DFT results

At the r2SCAN+DMFT at 600 K with a fixed double counting level, MnPt4Ag (P4/mmm) (double counting: fixed, bands: r2scan, kelvin: 600) shows a magnetic-ion contribution to the states at the poorer edge of the DMFT gap (0 if there is no gap or a wide band sets it) of 0.00 % and a DMFT average long-lived local moment per Mn atom of 3.90 Bohr magnetons.
At the r2SCAN+DMFT at 600 K with a fixed double counting level, ScMnC2 (P63/mmc) (double counting: fixed, bands: r2scan, kelvin: 600) shows a magnetic-ion contribution to the states at the poorer edge of the DMFT gap (0 if there is no gap or a wide band sets it) of 0.00 %.
At the r2SCAN+DMFT at 600 K with a fixed double counting level, AgCu3Ni2Ge2S8 (P2) (double counting: fixed, bands: r2scan, kelvin: 600) shows a magnetic-ion contribution to the states at the poorer edge of the DMFT gap (0 if there is no gap or a wide band sets it) of 0.00 %.
At the r2SCAN+DMFT at 600 K level, V11MnGa6N6 (P31m) (double counting: following, bands: r2scan, kelvin: 600) shows a magnetic-ion contribution to the states at the poorer edge of the DMFT gap (0 if there is no gap or a wide band sets it) of 0.00 %.
At the PBEsol+DMFT at 600 K level, Ti2VO6 (P21) (double counting: following, kelvin: 600) shows a magnetic-ion contribution to the states at the poorer edge of the DMFT gap (0 if there is no gap or a wide band sets it) of 76 %.
According to r2SCAN+DMFT at 600 K with J = 0.64 eV and a fixed double counting, SrCr4N4 (I4/m) (j: 0.64, double counting: fixed, bands: r2scan, kelvin: 600) has a magnetic-ion contribution to the states at the poorer edge of the DMFT gap (0 if there is no gap or a wide band sets it) of 0.00 %.
At the r2SCAN+DMFT at 600 K with a fixed double counting level, Zr2NbGe2 (P4/mbm) shows a magnetic-ion contribution to the states at the poorer edge of the DMFT gap (0 if there is no gap or a wide band sets it) of 0.00 %.
According to r2SCAN+DMFT at 600 K with a fixed double counting, Co5Cu3Be6 (P4/mmm) (double counting: fixed, bands: r2scan, kelvin: 600) has a magnetic-ion contribution to the states at the poorer edge of the DMFT gap (0 if there is no gap or a wide band sets it) of 0.00 %.